First-principles data

With r²SCAN+rVV10, we obtain for CoAu2(CN)8·8H2O (P-1, #2) an elastic constant C24 of 2.7 GPa, an elastic constant C25 of -1.2 GPa, an elastic constant C26 of 2.0 GPa, an elastic constant C34 of -1.2 GPa, an elastic constant C35 of 16.7 GPa and an elastic constant C36 of -0.9 GPa.
With DFT (r2SCAN), we obtain for Y5Co2Sn (I4/mcm, #140) a smallest cobalt–cobalt separation d_min of 2.27 Å, a NN Y–Co separation of 2.86 Å and a NN Y–Sn separation of 3.25 Å.
Calculations on YMg2Pt3 (P4/mmm, #123) with DFT (r2SCAN) yield a plasma frequency of 6.02 eV, an rms Fermi velocity ⟨v_F²⟩^(1/2) of 9.31 ×10⁵ m/s, a figure of merit ρ_0λ of 13.3 ×10⁻¹⁶ Ω m², a plasma frequency along the direction where it is lowest of 4.99 eV, a maximum plasma frequency of 6.47 eV and a ρ_0λ along the best axis of 12.0 ×10⁻¹⁶ Ω m².
Calculations on CoNi3Pt (P21/m, #11) with DFT (r2SCAN) yield a V_zz at the Co nucleus of -1.91 ×10²¹ V/m², an asymmetry parameter of the electric field gradient at Co of 0.26, an absolute value of eQV_zz/h at the cobalt nucleus of 19.4 MHz and a highest ν_NQR(Co) of 4.13 MHz.
Calculations on MnTaTe4 (C2/m, #12) with r²SCAN+rVV10 yield a plasma frequency of 2.72 eV, an rms Fermi velocity ⟨v_F²⟩^(1/2) of 4.58 ×10⁵ m/s, a figure of merit ρ_0λ of 32.6 ×10⁻¹⁶ Ω m², a plasma frequency along the direction where it is lowest of 1.96 eV, a maximum plasma frequency of 3.14 eV and a ρ_0λ along the best axis of 25.8 ×10⁻¹⁶ Ω m².
Calculations on Ta2Fe (I4/mmm, #139) with DFT (r2SCAN) yield a plasma frequency of 4.60 eV, an rms Fermi velocity ⟨v_F²⟩^(1/2) of 5.78 ×10⁵ m/s, a figure of merit ρ_0λ of 14.6 ×10⁻¹⁶ Ω m², a plasma frequency along the direction where it is lowest of 3.83 eV, a maximum plasma frequency of 4.93 eV and a ρ_0λ along the best axis of 12.6 ×10⁻¹⁶ Ω m².
With DFT (r2SCAN), we obtain for Sc7Cu2Se2 (Imm2, #44) a Fermi-level density of states of 0.70 per eV per atom.
With r²SCAN+rVV10, we obtain for LiScTeSe (P3m1, #156) a Sc 3d PDOS per atom integrated over occupied states of 1.6, a Te 5s PDOS per atom integrated over occupied states of 1.7, a normalized first moment of the occupied Te 5s projected density of states about the VBM of -10.75 eV, a Te 5p PDOS per atom integrated over occupied states of 4.9, a normalized first moment of the occupied Te 5p projected density of states about the VBM of -2.28 eV and a Se 4p PDOS per atom integrated over occupied states of 4.9.
Calculations on ScCo4Pd (F-43m, #216) with DFT (r2SCAN) yield a smallest cobalt–cobalt separation d_min of 2.39 Å, a NN Co–Pd separation of 2.81 Å and a NN Sc–Co separation of 2.81 Å.
Calculations on HfNiBC (P4/nmm, #129) with DFT (r2SCAN) yield a ρλ product along the least favorable axis of 12.6 ×10⁻¹⁶ Ω m².
With r²SCAN+rVV10, we obtain for NaSmCl4 (P-1, #2) an effective mass of holes at an angle of 14° to [1−11] of 2.2 mₑ, an effective mass of holes at an angle of 18° to [10−1] of 6.2 mₑ and a hole effective mass at 21° from the b axis of 26 mₑ.
With DFT (r2SCAN), we obtain for La11In6Ge4 (I4/mmm, #139) a ⟨V_Bader⟩(La) of 25.8 Å^3, a ⟨V_Bader⟩(In) of 35.3 Å^3 and a ⟨V_Bader⟩(Ge) of 35.1 Å^3.
With DFT (r2SCAN), we obtain for Sc4PtCu2Ag (R-3m, #166) an Im ε_inter at ħω = 3 eV of 6.5 and an Im ε_inter at ħω = 5 eV of 9.0.
Calculations on RhPtZn6 (Pmm2, #25) with DFT (r2SCAN) yield a smallest zinc–zinc separation d_min of 2.56 Å, a NN Rh–Zn separation of 2.61 Å and a NN Pt–Zn separation of 2.63 Å.
Calculations on Tl2CuCo3F12 (P1, #1) with r²SCAN+U yield a Tl 6s PDOS per atom integrated over occupied states of 1.9, a normalized first moment of the occupied Tl 6s projected density of states about the VBM of -3.14 eV, a Tl 6p PDOS per atom integrated over occupied states of 0.3, a normalized first moment of the occupied Tl 6p projected density of states about the VBM of -3.92 eV, a Cu 3d PDOS per atom integrated over occupied states of 9.1 and a normalized first moment of the occupied Cu 3d projected density of states about the VBM of -2.09 eV.
Calculations on RbAgBrF (P-6m2) with r²SCAN+rVV10 yield a V/N of 23.5 A^3/atom.